Computed values

| crystal | space group | functional | remark | length of lattice vector a [Å] | unit-cell edge length b [Å] | unit-cell edge length c [Å] | conventional unit cell angle β [°] |
|---|---|---|---|---|---|---|---|
| CdCl3 | C2 | GGA-PBEsol | doubtful | 11.89 | 6.100 | 8.605 | 125.0 |